## Ag3Cl2F3 [Cm]
HSE06 results
theoretical energy band gap: 0.00 eV

## FrKAt2 [R-3m]
r2SCAN+rVV10 results
formation energy from the elements: -1.49 eV per atom

## Ba4PtHgI2 [P2/m]
r2SCAN+rVV10 results
total magnetic moment per atom: 0.00 μ_B/atom

## Sc2AuSe [R-3m]
r2SCAN results
worst-axis ρ0λ: 20.2 ×10⁻¹⁶ Ω m²

## CsUTaS6 [P312]
r2SCAN+rVV10 results
E above hull: 107 meV atom⁻¹
E_coh: 5.01 eV per atom
ρ: 4.35 g cm⁻³
DFT+SOC formation energy: -1.296 eV per atom

## C6H13N15O5 [P-1]
r2SCAN+rVV10 shifted to the HSE06 gap results
direct-transition absorption onset at α = 1 × 10⁴ cm⁻¹: 3.94 eV
theoretical onset–gap separation (E_onset − E_gap): 0.03 eV
direct-transition absorption onset at α = 10 × 10⁴ cm⁻¹: 3.94 eV
direct contribution to the absorption coefficient at 589 nm: 0.00 per μm
ideal solar conversion efficiency of a 0.5 micron thick PV cell without phonon-assisted absorption: 0.0 %

## BaAg9In2 [R-3m]
r2SCAN results
ωp: 4.27 eV
rms electron group velocity at EF: 6.61 ×10⁵ m/s
ρ0 × λ: 19.8 ×10⁻¹⁶ Ω m²
ωp,min: 4.00 eV
plasma frequency along the direction where it is highest: 4.77 eV
resistivity × MFP along the best axis: 15.9 ×10⁻¹⁶ Ω m²

## CaAu8Bi3 [R3m]
r2SCAN results
real part of the dielectric function at 633 nm: -2.1
imaginary dielectric function ε2(633 nm): 29

## Cs2RbEuF6 [P2_1/c]
r2SCAN results
m*_DOS (electrons): 24 mₑ
conduction band effective density of states Nc at 300 K: 3e+21 per cm³
ΔE to next CB (same spin): 0.00 eV
E_CBM(opposite spin) − E_CBM: 3.73 eV
density of states effective mass of holes: 32 mₑ
effective density of states in the valence band at 300 K: 4.5e+21 per cm³

## Fr2PdF5 [P4/mmm]
r2SCAN results
m*_DOS (electrons): 5.7 mₑ
conduction band effective density of states Nc at 300 K: 3.4e+20 per cm³
ΔE to next CB (same spin): 0.12 eV
effective mass (holes): 0.57 mₑ
density of states effective mass of holes: 5.2 mₑ
effective density of states in the valence band at 300 K: 3e+20 per cm³

## YCo2GeC [Cmcm]
r2SCAN results
formation energy from the elements: -0.45 eV per atom

## BiNi2InO6 [R3]
r2SCAN+U results
formation energy from the elements: -1.35 eV per atom

## PrRh3C [Pm-3m]
r2SCAN results
ωp: 2.71 eV
rms electron group velocity at EF: 5.42 ×10⁵ m/s
ρ0 × λ: 42.1 ×10⁻¹⁶ Ω m²

## Sr3CaO4 [Cmmm]
r2SCAN results
11 component of the elastic stiffness tensor in Voigt notation: 182 GPa
12 component of the elastic stiffness tensor in Voigt notation: 51.1 GPa
13 component of the elastic stiffness tensor in Voigt notation: 61.9 GPa
22 component of the elastic stiffness tensor in Voigt notation: 191 GPa
23 component of the elastic stiffness tensor in Voigt notation: 52.6 GPa
33 component of the elastic stiffness tensor in Voigt notation: 179 GPa

## Pd4CuAu3 [I4/mmm]
r2SCAN results
Pd-site Vzz: -2.31 ×10²¹ V/m²
EFG asymmetry parameter η at the Pd site: 0.74
modulus of the palladium nuclear quadrupole coupling e²Qq/h: 36.8 MHz
highest NQR transition frequency for Pd: 10.2 MHz
Cu-site Vzz: -0.39 ×10²¹ V/m²
EFG asymmetry parameter η at the Cu site: 0.00

## SrPt2In5 [Immm]
r2SCAN results
optical reflectivity R at 450 nm: 59 %
optical reflectivity R at 550 nm: 63 %
optical reflectivity R at 633 nm: 66 %
optical reflectivity R at 650 nm: 66 %